Simulation summary

rev-vdW-DF2 predicts that Ti(CH3CH(CH3)O)4 adsorbed on N/Ti-terminated TiN(100) has a change in zero-point energy upon adsorption of 0.01 eV, a net Bader charge of the adsorbate of -0.84 e, a work function shift on adsorption at 1 adsorbate per 1.34 nm² of -0.67 eV and a highest harmonic vibrational frequency of the adsorbate of 3028 cm-1. rev-vdW-DF2 predicts that 1,3-cyclohexadiene on the Ru(101̄1) surface (chd: 1,3-cyclohexadiene) (remark: some starts fell apart, so it may be short-lived) has a change in zero-point energy upon adsorption of -0.07 eV, a net Bader charge of the adsorbate of -0.47 e, a work function shift on adsorption at 1 adsorbate per 0.93 nm² of -1.11 eV and a highest harmonic vibrational frequency of the adsorbate of 3023 cm-1. rev-vdW-DF2 gives the AlHCl₂ adsorbate on the Al/Co-terminated CoAl(110) facet a change in zero-point energy upon adsorption of 0.01 eV, a net Bader charge of the adsorbate of 0.05 e, a work function shift on adsorption at 1 adsorbate per 0.91 nm² of 0.63 eV and a highest harmonic vibrational frequency of the adsorbate of 1777 cm-1. rev-vdW-DF2 gives ScCp2Cl adsorbed on Sc/Si-terminated ScSi(010) (axes c < a < b) a change in zero-point energy upon adsorption of -0.04 eV, a net Bader charge of the adsorbate of -0.79 e, a work function shift on adsorption at 1 adsorbate per 1.6 nm² of 0.09 eV and a highest harmonic vibrational frequency of the adsorbate of 3163 cm-1. rev-vdW-DF2 gives SiF3I adsorbed on Si-terminated CoSi2(111) a change in zero-point energy upon adsorption of 0.02 eV, a net Bader charge of the adsorbate of -0.03 e, a work function shift on adsorption at 1 adsorbate per 1.12 nm² of -0.01 eV and a highest harmonic vibrational frequency of the adsorbate of 944 cm-1. rev-vdW-DF2 predicts that CH₂NH on the Si-terminated IrSi(011) surface (axes b < a < c) has a change in zero-point energy upon adsorption of 0.1 eV, a net Bader charge of the adsorbate of -1.12 e, a work function shift on adsorption at 1 adsorbate per 1.57 nm² of -0.34 eV and a highest harmonic vibrational frequency of the adsorbate of 3359 cm-1. rev-vdW-DF2 gives the CH₃CH₂CH₂CH₃ adsorbate on the Si termination of hexagonal MoSi₂(101̄1) a change in zero-point energy upon adsorption of 0 eV, a net Bader charge of the adsorbate of -0.04 e, a work function shift on adsorption at 1 adsorbate per 1.07 nm² of -0.14 eV and a highest harmonic vibrational frequency of the adsorbate of 2999 cm-1. rev-vdW-DF2 gives AlH2(N(CH3)2) adsorbed on Al/Rh-terminated RhAl(110) a change in zero-point energy upon adsorption of 0 eV, a net Bader charge of the adsorbate of 0.71 e, a work function shift on adsorption at 1 adsorbate per 1.01 nm² of -0.65 eV and a highest harmonic vibrational frequency of the adsorbate of 2998 cm-1. rev-vdW-DF2 predicts that AlH2I adsorbed on Al/Ir-terminated IrAl(110) (remark: a bond is so stretched that an adsorbate may be little more than its pieces) has a change in zero-point energy upon adsorption of 0.05 eV, a net Bader charge of the adsorbate of 0.86 e, a work function shift on adsorption at 1 adsorbate per 1.02 nm² of -0.21 eV and a highest harmonic vibrational frequency of the adsorbate of 1938 cm-1. rev-vdW-DF2 predicts that CHCOH/Rh(111) has a change in zero-point energy upon adsorption of 0.08 eV, a net Bader charge of the adsorbate of -0.21 e, a work function shift on adsorption at 1 adsorbate per 1.01 nm² of -0.24 eV and a highest harmonic vibrational frequency of the adsorbate of 3544 cm-1. rev-vdW-DF2 predicts that atomic F adsorbed on N-terminated ε-TaN(10-11) has a change in zero-point energy upon adsorption of 0.05 eV, a net Bader charge of the adsorbate of -0.68 e, a work function shift on adsorption at 1 adsorbate per 1.12 nm² of 0.33 eV and a highest harmonic vibrational frequency of the adsorbate of 580 cm-1. rev-vdW-DF2 gives AlH2(MeCp) adsorbed on Al/Sc-terminated Al3Sc(111) (remark: some starts fell apart, so it may be short-lived) a change in zero-point energy upon adsorption of 0.03 eV, a net Bader charge of the adsorbate of -0.53 e, a work function shift on adsorption at 1 adsorbate per 1.16 nm² of -0.45 eV and a highest harmonic vibrational frequency of the adsorbate of 3151 cm-1. rev-vdW-DF2 predicts that SiH₄/Co(0001) (remark: some starts fell apart, so it may be short-lived) has a change in zero-point energy upon adsorption of -0.09 eV, a net Bader charge of the adsorbate of -0.03 e, a work function shift on adsorption at 1 adsorbate per 0.85 nm² of -0.44 eV and a highest harmonic vibrational frequency of the adsorbate of 2166 cm-1. rev-vdW-DF2 predicts that atomic I adsorbed on Si-terminated C54-TiSi2(111) has a change in zero-point energy upon adsorption of 0.01 eV, a net Bader charge of the adsorbate of -0.40 e, a work function shift on adsorption at 1 adsorbate per 1.36 nm² of 0.11 eV and a highest harmonic vibrational frequency of the adsorbate of 101 cm-1. rev-vdW-DF2 predicts that SiH3OH adsorbed on W(110) (remark: some starts fell apart, so it may be short-lived) has a change in zero-point energy upon adsorption of -0.03 eV, a net Bader charge of the adsorbate of -0.66 e, a work function shift on adsorption at 1 adsorbate per 1.14 nm² of -0.27 eV and a highest harmonic vibrational frequency of the adsorbate of 3721 cm-1. rev-vdW-DF2 predicts that AlF adsorbed on Al/Ni-terminated NiAl(110) has a change in zero-point energy upon adsorption of 0.05 eV, a net Bader charge of the adsorbate of 0.69 e, a work function shift on adsorption at 1 adsorbate per 0.94 nm² of 0.41 eV and a highest harmonic vibrational frequency of the adsorbate of 827 cm-1. rev-vdW-DF2 gives SiH₂F₂/Mo(111) (remark: some starts fell apart, so it may be short-lived) a change in zero-point energy upon adsorption of -0.07 eV, a net Bader charge of the adsorbate of -0.80 e, a work function shift on adsorption at 1 adsorbate per 1.2 nm² of 0.53 eV and a highest harmonic vibrational frequency of the adsorbate of 1441 cm-1. rev-vdW-DF2 predicts that atomic Cl adsorbed on Si-terminated Mo5Si3(110) has a change in zero-point energy upon adsorption of 0.03 eV, a net Bader charge of the adsorbate of -0.55 e, a work function shift on adsorption at 1 adsorbate per 1.01 nm² of 0.06 eV and a highest harmonic vibrational frequency of the adsorbate of 268 cm-1. rev-vdW-DF2 predicts that CH₂CO/Pt(111) has a change in zero-point energy upon adsorption of 0.09 eV, a net Bader charge of the adsorbate of 0.01 e, a work function shift on adsorption at 1 adsorbate per 1.29 nm² of -0.11 eV and a highest harmonic vibrational frequency of the adsorbate of 3013 cm-1. rev-vdW-DF2 predicts that PH₃/Ir(111) (remark: some starts fell apart, so it may be short-lived) has a change in zero-point energy upon adsorption of 0.11 eV, a net Bader charge of the adsorbate of 0.35 e, a work function shift on adsorption at 1 adsorbate per 1.03 nm² of -0.84 eV and a highest harmonic vibrational frequency of the adsorbate of 2355 cm-1. rev-vdW-DF2 predicts that AlH₂Br adspecies on the Al termination of Al₃Ta(110) has a change in zero-point energy upon adsorption of 0.07 eV, a net Bader charge of the adsorbate of -0.94 e, a work function shift on adsorption at 1 adsorbate per 1.4 nm² of 0.41 eV and a highest harmonic vibrational frequency of the adsorbate of 1280 cm-1. rev-vdW-DF2 gives Zn(C2H5)(dmap) adsorbed on Cu(111) (dmap: 1-dimethylamino-2-propoxide) a change in zero-point energy upon adsorption of -0.01 eV, a net Bader charge of the adsorbate of -0.07 e, a work function shift on adsorption at 1 adsorbate per 1.41 nm² of -1.06 eV and a highest harmonic vibrational frequency of the adsorbate of 3040 cm-1. rev-vdW-DF2 predicts that CH₄ on the Si-terminated PtSi(011) surface (axes b < a < c) has a change in zero-point energy upon adsorption of 0.02 eV, a net Bader charge of the adsorbate of -0.02 e, a work function shift on adsorption at 1 adsorbate per 1.58 nm² of -0.02 eV and a highest harmonic vibrational frequency of the adsorbate of 3053 cm-1. rev-vdW-DF2 predicts that SiCl2I2 adsorbed on Si-terminated TiSi(210) (axes b < c < a) (remark: an adsorbate has partly split; some starts fell apart, so it may be short-lived) has a change in zero-point energy upon adsorption of -0.01 eV, a net Bader charge of the adsorbate of -0.95 e, a work function shift on adsorption at 1 adsorbate per 0.97 nm² of 0.32 eV and a highest harmonic vibrational frequency of the adsorbate of 492 cm-1. rev-vdW-DF2 gives SiI2 adsorbed on Si-terminated ZrSi2(021) (axes c < a < b) a change in zero-point energy upon adsorption of 0.03 eV, a net Bader charge of the adsorbate of -0.34 e, a work function shift on adsorption at 1 adsorbate per 0.92 nm² of -0.04 eV and a highest harmonic vibrational frequency of the adsorbate of 357 cm-1. rev-vdW-DF2 gives cyclo[CH2CH2CH2CH2CH2CH2] adsorbed on Mo/N-terminated β-Mo2N(001) a change in zero-point energy upon adsorption of -0.05 eV, a net Bader charge of the adsorbate of -0.04 e, a work function shift on adsorption at 1 adsorbate per 1.08 nm² of -0.69 eV and a highest harmonic vibrational frequency of the adsorbate of 2981 cm-1. rev-vdW-DF2 predicts that the NH₃ adsorbate on the Co/Si-terminated CoSi(100) facet has a change in zero-point energy upon adsorption of 0.12 eV, a net Bader charge of the adsorbate of 0.13 e, a work function shift on adsorption at 1 adsorbate per 1.17 nm² of -0.76 eV and a highest harmonic vibrational frequency of the adsorbate of 3444 cm-1. rev-vdW-DF2 predicts that AlH(CH₃)₂ adsorbed on the Al-terminated θ-CuAl₂(001) surface has a change in zero-point energy upon adsorption of 0.05 eV, a net Bader charge of the adsorbate of -0.36 e, a work function shift on adsorption at 1 adsorbate per 1.46 nm² of 0.03 eV and a highest harmonic vibrational frequency of the adsorbate of 3006 cm-1. rev-vdW-DF2 predicts that SiH₂Cl₂ adsorbed on the Si-terminated HfSi(210) surface (b < c < a) has a change in zero-point energy upon adsorption of -0.02 eV, a net Bader charge of the adsorbate of -1.01 e, a work function shift on adsorption at 1 adsorbate per 1.07 nm² of 0.25 eV and a highest harmonic vibrational frequency of the adsorbate of 2160 cm-1. rev-vdW-DF2 predicts that PH₃* on mixed Ru/Si-terminated RuSi(110) (CsCl structure) (remark: some starts fell apart, so it may be short-lived) has a change in zero-point energy upon adsorption of 0.1 eV, a net Bader charge of the adsorbate of 0.17 e, a work function shift on adsorption at 1 adsorbate per 0.97 nm² of -0.67 eV and a highest harmonic vibrational frequency of the adsorbate of 2339 cm-1. rev-vdW-DF2 predicts that SiH₃Br adspecies on the Si termination of TaSi₂(101̄2) has a change in zero-point energy upon adsorption of 0.02 eV, a net Bader charge of the adsorbate of -0.01 e, a work function shift on adsorption at 1 adsorbate per 1.53 nm² of -0.15 eV and a highest harmonic vibrational frequency of the adsorbate of 2193 cm-1.